DFT results

compound & space group & case & functional & average DOS within approximately ±0.4 eV of the Fermi level [states/eV per atom] \\
\hline
Rh3CuAl2 & P4/mmm & neutral Cu vacancy, 24-atom cell & DFT (LDA) & 0.673 \\